{"compound": "trigonal Zn₂RbCs₃Cl₈", "space_group": "P-3m1", "method": "r2SCAN+rVV10", "hole effective mass in the ab plane [mₑ]": 6.8, "hole mass parallel to the c-axis [mₑ]": 16}
{"compound": "triclinic Mo₂GdKO₈", "method": "r²SCAN", "largest local spin moment inside an integration sphere [μB]": 6.87}